In5N2As3 (Imm2); DFT (PBEsol) (remark: doubtful: it relaxed to a cell whose proportions differ from the given one's by over 8%); density of states within about 0.4 eV of the Fermi energy 0.067 states/eV per atom
Au-Ni-Sn compound AuNi3Sn3 (Cm); PET-OMat-S (machine-learned potential); formation energy from the elements -0.18 eV per atom
NaScGe2O6 pyroxene(0 0 1) surface, thickness t = 5.3 Å; DFT (PBEsol); surface energy σ 1.13 J m⁻²
Pb6STe5 (P-3m1), (10-10) surface, 11.7 Å film; hybrid DFT (HSE06); EA 4.02 eV
AlB3N4(11-20) surface (R3m), thickness t = 6.7 Å; DFT (PBEsol); surface energy σ 1.59 J m⁻²
Pb4Cd3SnSe8 (Pm); hybrid DFT (HSE06); calculated widest gap in the density of states around EF 0.743 eV; calculated energy gap between occupied and unoccupied states 0.743 eV
Pb4AsI5 (C2/m); BLYP; volume per atom 46.3 A^3/atom
Ga3NPSb(0 1 0) surface (Cm), thickness t = 3.7 Å; MACE-MPA-0 (machine-learned potential); surface energy σ 0.35 J m⁻²
IrO2 (P42/mnm), Pd substituting for Ir, 1 in 8; DFT (r2SCAN) (remark: doubtful); substitution energy E_sub 1.50 eV
Ti4WAl2C3 (R3m), neutral Ti vacancy (site 3 of 4), 40-atom cell, from the pure elements; MACE-MPA-0 (machine-learned potential); formation enthalpy 4.54 eV
Ti-W compound TiW3 (Immm), (0 1 0) surface plane, thickness t = 4.4 Å; r2SCAN+SOC; density of states within about 0.2 eV of the Fermi energy 1.132 states/eV per atom
titanium vanadium aluminum nitride (Ti3VAl2N2) (P3m1); PET-MAD-S 1.6 (machine-learned potential); C44 135.3 GPa; Poisson's ratio (Hill) 0.176; vL (polycrystal) 8.072 km/s; transverse sound velocity vt of the polycrystalline aggregate 5.062 km/s; θD from elastic constants 711.0 K